Q: What does ωB97M-V//ωB97X-D3(BJ) give for gaseous GeOF2 (name: difluorooxogermanium)?
A: The germanium 4s content of the orbital containing the added electron in the relaxed negative ion is 33 %, the germanium 4p content of the orbital containing the added electron in the relaxed negative ion is 23 %, the oxygen 2p content of the orbital containing the added electron in the relaxed negative ion is 20 %, the fluorine 2p content of the orbital containing the added electron in the relaxed negative ion is 16 %, the excess-electron orbital weight outside the occupied free-atom shells (relaxed anion) is 7 % and the r_rms of the extra electron's orbital in the relaxed anion is 1.7 Å.

Task: estimate the ωB97M-V//ωB97X-D3(BJ) result for gaseous GeF3(NH2) (name: aminotrifluorogermane).
Answer: germanium 4s content of the orbital containing the added electron in the relaxed negative ion 32 %, fluorine 2p content of the orbital containing the added electron in the relaxed negative ion 27 %, germanium 4p content of the orbital containing the added electron in the relaxed negative ion 27 %, excess-electron orbital weight outside the occupied free-atom shells (relaxed anion) 5 % and r_rms of the extra electron's orbital in the relaxed anion 1.7 Å